We ran ωB97M-V//ωB97X-D3(BJ) on the gas-phase dissociation Ru(allyl)2 → Ru(allyl) + allyl (remark: not checked against measurements; a ground state's spin is unsure) and found that its dissociation energy at 0 K is 3.06 eV.

When C on O's site next to interstitial H in monoclinic HfO2 (P21/c) (on the O site with 3 Hf neighbours at a mean 2.08 Å, net spin 0 μB at charge +3 and 1 μB at charge +2, in a metastable form at charge +2) is calculated with DD-r²SCAN (remark: it has rearranged away from the named sites; one charge is never the lowest (negative U); the host also self-traps holes; such values missed their lab check), the emission linewidth at 0 K for hole capture by the +2 charge state is 0.52 eV.

We ran LAK + Boltzmann transport with a constant mean free path on monoclinic Re2BiO6 (C2/c) (crystal structure from r²SCAN, cell edges b, c, a in order of increasing length) (remark: the same calculation in r2SCAN missed its lab check; so anisotropic that a polycrystal's value can lie far from the mean) and found that its apparent Hall density at T = 295 K based on the magnitude of the average RH is 0.785 ×10²² cm⁻³ and its μH/λ at 295 K (mean free path λ in nm) is 2.63 cm²/Vs.

When the gas-phase dissociation GaH2(OiPr) → GaH2 + OiPr is calculated with r²SCAN-D4//ωB97X-D3(BJ) (remark: not checked against measurements), the dissociation energy at 0 K is 3.88 eV.

When an O atom (bonded to 2 In and 1 Ga; 3.83 Å from the defect) at interstitial H (charge +1; as a hydroxyl; nearest metals Ga at 2.3 Å, In at 2.6 Å, In at 2.8 Å, In at 3.0 Å and In at 3.0 Å) in amorphous oxide of In and Ga in the atomic ratio 3:1 is calculated with r2SCAN (remark: such values missed their lab check; a learned potential made the glass), the ¹⁷O quadrupole coupling C_Q (eQV_zz/h) is 5.22 MHz and the electric-field-gradient (EFG) asymmetry η is 0.49.

When the coherent twin interface on the (112) plane in cubic niobium (Nb) (Im-3m) (with in-plane displacement from the ideal configuration, biaxial strain ε∥ = +2%) is calculated with r2SCAN (remark: rough), the normal displacement across the fault (positive for expansion) is 0.05 Å.

When the etch step (*N)2SiF2 + CF4(g) → (*N)SiF3 + *N(CF3) (CF4 breaking the Si-N back bond; once the site has reacted with 1 HF) on amorphous Si3N4 with 4.3 F and 4.3 NH per nm² (at the Si that starts bonded to F at 1.58, F at 1.58, N at 1.72 and N at 1.74 Å, whose 1.72 Å bond breaks, 1.16 nm² cell) is calculated with r²SCAN+rVV10 (remark: not checked against measurements; one patch of a glass that a learned potential made; one site of one small amorphous model; the surface is metastable, as it has a lower form), the reactant adsorption energy (negative if bound) is -0.33 eV.

We ran r²SCAN on r²SCAN+rVV10 geometries on the reaction Ti-O + H2O → Ti-OH + H-O of one molecule with one Ti-O bond in SrTiO3 in non-crystalline form (Ti–O scission at a site chosen as representative, 1.78 Å bond, target Ti bound to 4 O, leaving-group O shared by 1 Ti and 3 Sr at 99°, 108° and 133° to the cleaved bond) (remark: the same calculation in r2SCAN+rVV10 missed its lab check on reaction energies; a learned potential made the glass; other bonds change too; the search is unsure in glasses with a metal; the attacked bond doesn't fully break) and found that its E(product) − E(empty glass) − E(free molecule) is 0.07 eV.

We ran r²SCAN+rVV10//rev-vdW-DF2 on the surface step Al(Me-amd)Cl2* → AlCl2* + Me-amd* on the Al/Co-terminated CoAl(110) surface (Me-amd: N,N'-dimethylacetamidinate) (remark: the same calculation in rev-vdW-DF2 missed its lab check; the slab's lower magnetic state isn't used) and found that its activation energy (Ea) relative to the adsorbed reactant state is 0.30 eV and its ETS − E(gas-phase reactant) is -2.05 eV.

When the Ta(CH3)3Cl + HCl abstraction channel of the gas-phase H + Ta(CH3)3Cl2 reaction is calculated with CCSD(T)//ωB97X-D3(BJ) (remark: the same calculation in ωB97M-V missed its lab check on transition metals' reaction enthalpies; strong spin-orbit coupling is left out), the enthalpy of reaction at 298 K is -2.9 kJ/mol.

We ran r²SCAN+rVV10 on polar orthorhombic (Pca21) ZrO2 with Sc on 12.5% of the cation sites and Ta on 12.5% of the cation sites (stress-free, one quasi-random Zr24Sc4Ta4O64 cell, uniform polarization reversal with oxygen crossing the cation planes, through Pbcm) (remark: this method missed its lab check; real films switch at far lower fields) and found that its forward-switching intrinsic Ec, from the steepest gradient of the energy–polarization path is 15.4 MV/cm and its intrinsic coercive field from max. dE/dP along the path, backward switching is 14.5 MV/cm.

When the elementary step CHCOH* + * → CCOH* + H* on Ru(10-15) is calculated with rev-vdW-DF2, the r(C···H) of the scissile bond in the transition structure is 1.57 Å, the magnitude of the imaginary vibrational wavenumber at the saddle point, slab kept rigid is 779 cm-1, the net QTAIM charge on the adsorbate in the transition state is -0.68 e and the ΔE_ZPE‡ for the forward reaction is -0.10 eV.

We ran RPBE//rev-vdW-DF2 on CHC-precovered Rh(111) (4.0 CHC per nm²) with adsorbed CH4 (slab cell with a surface area of 1.01 nm²) (remark: the same calculation in rev-vdW-DF2 missed its lab check on clean surfaces; the surface itself rearranges) and found that its adsorption energy, with more negative values meaning stronger binding is 0.07 eV and its E_ads − E_ads(clean surface), positive if weaker is -0.04 eV.

We ran HSE06+rVV10 on r²SCAN+rVV10 geometries on one K atom on free-standing monolayer 1H-MoTe2 with two Te vacancies, one in each face and as close as they can be (remark: not checked against measurements; the highest hop lies on one face, not in the crossing) and found that its trans-sheet penetration energy barrier measured from the as-landed position is 2.36 eV.

When the reaction O-H* + Mo(PhEt)2 → O-Mo(PhEt)(PhEt·H)* (Mo(PhEt)2 = bis(ethylbenzene)molybdenum) at a full inhibitor layer of ethanol (bound by EtOH + OH* → C2H5O* + H2O; 5.4 per nm²) on amorphous Al2O3 with 7.2 OH per nm² (1.11 nm² cell) is calculated with rev-vdW-DF2//r²SCAN+rVV10 (remark: not checked against measurements; a spectator ligand has slipped on or left its metal; from a constrained structure, not a true saddle; one patch of a glass that a learned potential made; the slab has a lower form), the ETS relative to the separated reactants is 2.96 eV and the ΔE‡ shift of the TS level by the inhibitor (inhibited − uninhibited, best site on each) is 2.50 eV.

We ran HSE06 ΔSCF on r²SCAN+rVV10 geometries on a C atom (in C6H15HfO3; bonded to 2 H, O and C; one of 3 alike) of the adsorbed product of the step O-H* + Hf(OEt)4 → O-Hf(OEt)3* + EtOH on α-cristobalite SiO2(101) surface with 4.9 single silanol groups per nm² (adsorption density 0.61 nm⁻²) (remark: its lab check passed, but had no case like this; the product may have lower forms) and found that its EB(C 1s) (adsorbate-free surface E_vac = 0, calibrated to one experimental line) is 291.77 eV.